Crystal	Case	Theory	Remark	Result
adlayer of vtms on Al/Cu-terminated η2-CuAl(001) (axes b < c < a)	1.23 nm² cell, vtms: vinyltrimethylsilane, SiC5H12	RPBE//rev-vdW-DF2	not checked against measurements; the surface itself rearranges; a forced packing, past saturation	adsorption energy per adsorbate averaged over the adlayer, 4.1 per square nanometre, negative if bound 1.73 eV
adsorbed NO on the Si/Ti-terminated (0001) surface of Ti5Si3	1.44 nm² cell	r²SCAN+rVV10//rev-vdW-DF2	not checked against measurements; the surface itself rearranges; at best metastable in rev-vdW-DF2; run without spin, with rev-vdW-DF2's change with spin added; the program warned about an electronic state	adsorption energy per adsorbate averaged over the adlayer, 8.3 per square nanometre, negative if bound -2.86 eV